{"formula": "Pb3GeSe4", "sg": "I4/mmm", "xc": "B3LYP", "remark": "doubtful: it includes the strain energy of another functional's geometry", "energy of mixing from PbSe and GeSe in the I4/mmm structure [meV/atom]": 5.374}
{"formula": "PbGeSe2", "sg": "No. 141", "xc": "DFT-LDA", "remark": "doubtful: the cell and its end members may not have kept one structure", "energy of mixing from PbSe and GeSe in the I4/mmm structure [meV/atom]": 50.97}